[DFT (r2SCAN)] BaAu2ZnGa in I-4m2: calculated Eg (with SOC) = 0.00 eV